First-principles data

1. titanium aluminum carbide (TiAlC2) (space group P4/mmm): PBEsol elastic stiffness coefficient c13 129.1 GPa, elastic stiffness coefficient c33 387.1 GPa, elastic stiffness coefficient c44 85.69 GPa, Poisson's ratio (Voigt–Reuss–Hill average) 0.283, polycrystalline P-wave velocity 9.518 km/s, vt (polycrystal) 5.238 km/s
2. tantalum niobium vanadium nitride (TaNbVN3) (space group P-6m2), P-6m2 ordered phase, 14% dissimilar pairs: revPBE (remark: doubtful: it includes the strain energy of another functional's geometry) total energy with respect to the P3m1-ordered phase -0.307 meV per atom